compound	system	method	remark	C_Q (e²qQ/h) of ⁶⁷Zn [MHz]	quadrupole asymmetry parameter η
a-GaZnO (Ga:Zn = 1:2)	Zn atom (bonded to 4 O; to 5 O without the defect; 3.90 Å from the defect) at an O vacancy holding one H (charge +1; as H on metal; the missing O was bonded to 1 Ga and 3 Zn; nearest metals Ga at 1.8 Å, Zn at 2.0 Å, Zn at 2.3 Å, Zn at 3.1 Å and Ga at 3.4 Å)	r²SCAN	such values missed their lab check; a learned potential made the glass; includes a lasting rearrangement of the glass	-16.7	0.51